Computed values

Formula & Space group & Method & Computed VBM–CBM gap [eV] \\
\hline
Ba2SO & Pnnm & HSEsol & 3.0 \\
CoNiSnSb & Pmma & HSE06 & 0.0 \\